Calculated properties

DFT-PBEsol predicts that La₃Ni₂O₆ (La326) (space group I4/mmm) ((001)-plane biaxial strain: -1.2%) has an average DOS within approximately ±0.4 eV of the Fermi level of 0.416 states/eV per atom, an E_strained − E_unstrained of 4.400 meV atom⁻¹ and a ⟨σ_∥⟩ (tension positive) of -4.352 GPa.

vdW-DF-cx gives NaNbTe₂ (space group P-6m2) a G_Hill of 27.70 GPa, a Young's modulus E in the Hill approximation of 70.41 GPa, an elastic modulus C11 of 99.97 GPa, an elastic modulus C12 of 28.88 GPa and an elastic modulus C13 of 28.66 GPa.

DFT-PBEsol gives InAl₄P₄N (space group Imm2) a formation energy from the elements of -0.47 eV/atom.

DFT-PBEsol gives GaBAs2 (space group P-4m2) an elastic modulus C33 of 181.4 GPa, an elastic modulus C44 of 80.04 GPa, an isotropic Poisson ratio (VRH) of 0.219, a Vickers hardness predicted by an empirical model of 10.13 GPa, a polycrystalline longitudinal sound velocity of 5.897 km/s and an aggregate shear-wave velocity V_S of 3.536 km/s.

WC+SOC predicts that ZrTaTi₂Si₄ (space group Pmmm) has an average DOS within approximately ±0.2 eV of the Fermi level of 0.557 states/eV per atom.

r2SCAN+D3(BJ) predicts that C₄O₆ (space group P2₁/c) has an electron band mass of 0.75 m_e.

MACE-MPA-0 (machine-learned potential) predicts that SrFeAl₂ (space group Cmcm) (remark: not the ground state) has a mean atomic volume of 21.2 A^3/atom.

DFT-r2SCAN gives Hf₂AlO (space group P6₃/mmc) a crystal density of 10.81 g/cm³, a nearest-neighbor distance averaged over all atoms of 2.455 Å, a lattice parameter a of 3.070 Å, a c-axis lattice parameter of 15.06 Å and an avg. NN distance at the Hf site (3 neighbors) of 2.309 Å.

SevenNet-l3i5+D3(BJ) (machine-learned potential) gives Hf2TeSH2Br2 (space group Pm) a bulk modulus B of 63 GPa.

PET-MAD-S 1.6 (machine-learned potential) predicts that Nb2MoSiGe5 (space group C2) (remark: without LO-TO splitting) has an ω_max(Γ) of 345 1/cm.

r2SCAN-L predicts that Pd₃Sn (space group Fm-3m) has an average DOS within approximately ±0.2 eV of the Fermi level of 0.427 states/eV per atom and a mean Fermi velocity ⟨v_F⟩ of 8.245 10⁵ m/s.

DFT-PBEsol gives Hf₅Ni₃ (space group P4/mmm) a mean atomic volume of 16.9 A^3/atom.